1. magnesium carbodiimide (R$\bar{3}$m, no. 166), Mn$_{Mg}$ center, 1-in-8 replacement: HSE06 hybrid DFT calculated widest gap in the density of states around E$_{F}$ 4.179 eV, calculated energy gap between occupied and unoccupied states 4.179 eV, total magnetic moment per cell 5 Bohr magnetons, maximum local spin moment 4.423 Bohr magnetons
2. IrNb$_{2}$Ta (P4$_{2}$/mmc, no. 131), neutral V$_{Ta}$ center, 32 atoms/cell: r2SCAN meta-GGA average nearest-neighbor outward relaxation at the defect site -0.030 Å, largest atomic shift in the host crystal 0.177 Å